rev-vdW-DF2 run on TiF2 adsorbed on the Al-terminated Al3Ti(110) surface (remark: this method missed its lab check) finished: formation energy (against Ti(s), HF(g) and H2(g)) = -3.75 eV
r2SCAN molecular dynamics run on bare (111) face of Cu, one impact of a neutral 15 eV Ar atom, incident perpendicular to a 0 K slab, targeted 0.1 Å from the middle of the widest opening between the top atoms, undeflected path passing 1.36 Å from one top Cu atom and 1.47 Å from another, depths positive below and negative above the uppermost host atom (remark: one trajectory, not a mean) finished: kinetic energy of the slab (at 65.5 fs) = 5.76 eV, kinetic energy of the slab (at 88.9 fs) = 6.79 eV, kinetic energy of the slab (at 110.4 fs) = 4.65 eV, kinetic energy of the slab (at 130.5 fs) = 3.75 eV, kinetic energy of the slab (at 150.5 fs) = 3.51 eV, kinetic energy of the slab (at 193.5 fs) = 5.94 eV
PBEsol ΔSCF on HSE06 geometries run on o-phase Hf0.5Zr0.5O2(100) on an amorphous SiO2 layer, Si atom (bonded to 3 O at 1.62 Å and 1 Si at 2.41 Å; 1.3 Å from the defect's centre; 3.1 Å into the amorphous SiO2 from the interface) at an O vacancy (charge 0; 2.1 Å into the amorphous SiO2 from the interface) in a stack (remark: atoms' shifts narrowly missed their lab check; one small model of the interface; the alloy is an ordered stand-in; the frozen core made Si's shifts 12% too large in test molecules) finished: core-level Si 2p binding-energy shift (relative to the same atom without the defect) = -0.52 eV, initial-state part of the Si 2p shift (relative to the same atom without the defect) = 0.05 eV, final-state (screening) part of the Si 2p shift (relative to the same atom without the defect) = -0.57 eV
RPBE ΔSCF on r2SCAN+rVV10 geometries run on Mo(110) (clean surface), C atom (in CH3; bonded to 3 H, and to 3 Mo of the surface; one of 3 alike) of the adsorbed product of the step AlMe* → Al* + Me* (earlier: AlMe3 monomer dissociates at its bond to Me, then the fragment gives Me to the face), coverage = 0.89/nm2 (remark: not checked against measurements; the product may have lower forms) finished: core-level C 1s binding-energy shift (relative to C bonded to 3 H and Al in gaseous AlMe3, after adding the adsorbate-free surface's work function) = -0.70 eV